First-principles data

DFT (PBEsol) predicts that a neutral Au interstitial in AuSn3 (space group C2) (32-atom cell, Sn-rich) (remark: doubtful) has an energy of formation of 0.80 eV.

hybrid DFT (HSE06) gives a neutral Ba vacancy in Ba2PI (space group R-3m) (28-atom cell, from the pure elements) (remark: doubtful: it includes the strain energy of another functional's geometry) an energy of formation of 4.84 eV.

DFT (PBEsol) predicts that a neutral vacant Pd site in intermetallic Ti4Nb3Pd (space group No. 47) (32-atom cell, chemical potentials of the pure elements) has an energy of formation of 3.17 eV.

r2SCAN+SOC predicts that a neutral native Si interstitial in La2CoSi (lanthanum cobalt silicide) (space group No. 160) (28-atom cell, chemical potentials of the pure elements) (remark: doubtful: it includes the strain energy of another functional's geometry) has an energy of formation of -0.92 eV.

DFT (r2SCAN) predicts that a neutral vacant Pd site in Li2PdTeO6 (space group No. 146) (40-atom cell, chemical potentials of the pure elements) has an energy of formation of 7.57 eV.

hybrid DFT (HSE06) predicts that neutral Si on the Au site in V4AuSiC2 (space group No. 187) (32-atom cell, chemical potentials of the pure elements) (remark: doubtful: it includes the strain energy of another functional's geometry) has an energy of formation of -0.11 eV.

hybrid DFT (HSE06) gives neutral H at an interstitial site in In4PAs3 (space group No. 6) (32-atom cell, chemical potentials of the pure elements) (remark: doubtful: it includes the strain energy of another functional's geometry) an energy of formation of 1.77 eV.

DFT (PBEsol) gives a neutral N vacancy (site 1 of 5) in Ta3W5C3N5 (space group Pm) (32-atom cell, from the pure elements) an energy of formation of 1.64 eV.

DFT (r2SCAN) predicts that a neutral Al-on-P antisite in Ga2AlN2P (space group Imm2) (30-atom cell, from the pure elements) has an energy of formation of 3.19 eV.

DFT (LDA) gives a neutral vacant Mg site in Mg2Pb3S4Se (space group No. 12) (30-atom cell, chemical potentials of the pure elements) (remark: doubtful: it includes the strain energy of another functional's geometry) an energy of formation of 3.69 eV.

DFT (r2SCAN) gives a neutral vacant In site (next to 9 In and 3 Mg) in intermetallic Mg2In3 (space group No. 166) (35-atom supercell, In-rich conditions) an energy of formation of 0.49 eV.

SevenNet-l3i5 (machine-learned potential) gives a neutral vacant Al site in AuAlS2 (gold aluminum sulfide) (space group No. 13) (32-atom cell, chemical potentials of the pure elements) an energy of formation of 4.00 eV.

DFT (PBEsol) gives a neutral Rh vacancy in Zr6RhSn (space group Pm-3) (32-atom cell, from the pure elements) an energy of formation of 3.79 eV.

DFT (PBEsol) predicts that a neutral V interstitial in NbVO5 (space group P4/nmm) (28-atom cell, from the pure elements) (remark: doubtful) has an energy of formation of -0.96 eV.

hybrid DFT (HSE06) gives a neutral native Hg interstitial in Cd3HgSe4 (cadmium mercury selenide) (space group No. 26) (32-atom cell, chemical potentials of the pure elements) an energy of formation of 1.63 eV.

BEEF-vdW gives a neutral H interstitial in TiNb2WAl12 (space group Cmm2) (48-atom cell, from the pure elements) (remark: doubtful: it includes the strain energy of another functional's geometry) an energy of formation of 0.78 eV.

PET-OMAD-S (machine-learned potential) gives neutral N at an interstitial site in intermetallic Ru3CoNiAl5 (space group No. 99) (40-atom cell, chemical potentials of the pure elements) an energy of formation of 1.05 eV.

r2SCAN+rVV10 predicts that a neutral O vacancy (next to 1 Hf and 2 Ti) in Hf2TiVO8 (space group Pmmm) (36-atom cell, from the pure elements) has an energy of formation of 4.77 eV.

DFT (r2SCAN) gives a neutral vacant Sr site (13-fold site) in intermetallic Sr2Au3Bi (space group No. 69) (36-atom cell, chemical potentials of the pure elements) an energy of formation of 3.59 eV.

DFT (LDA) predicts that a neutral Sr vacancy in Li2SrAsH (space group Cmcm) (40-atom cell, from the pure elements) (remark: doubtful: it includes the strain energy of another functional's geometry) has an energy of formation of 3.98 eV.

hybrid DFT (HSE06) gives a neutral vacant Pd site in intermetallic La2Pt3PdSn2 (space group No. 156) (32-atom cell, chemical potentials of the pure elements) (remark: doubtful: it includes the strain energy of another functional's geometry) an energy of formation of 1.28 eV.

SevenNet-l3i5+D3(BJ) (machine-learned potential) predicts that a neutral Te vacancy in Cs3RbTe2 (space group P-4m2) (24-atom cell, from the pure elements) has an energy of formation of 1.66 eV.

DFT (PBEsol) gives a neutral Ga vacancy (site 2 of 7) in Ga7P3AsSb3 (space group P1) (42-atom cell, from the pure elements) (remark: doubtful: it relaxed to a cell whose proportions differ from the given one's by over 8%) an energy of formation of 2.31 eV.

PET-OMAD-S (machine-learned potential) gives a neutral vacant Au site (6-fold site) in intermetallic YAu5 (space group No. 216) (24-atom supercell, Y-rich conditions) an energy of formation of -0.22 eV.